Calculated properties

Crystal & Symmetry & System & Method & Shortest Ca–O bond length, q = +1 [Å] & Displacement of Ca from the lattice site in charge state +1 [Å] & Shortest Ca–O bond length, q = 0 [Å] & Displacement of Ca from the lattice site in charge state 0 [Å] & Shortest Ca–O bond length, q = -1 [Å] & Displacement of Ca from the lattice site in charge state -1 [Å] \\
\hline
Al$_2$MgO$_4$ spinel & Fd$\bar{3}$m, #227 & calcium atom occupying an aluminum lattice site & hybrid DFT (HSE06) & 2.15 & 0.03 & 2.15 & 0.02 & 2.19 & 0.00 \\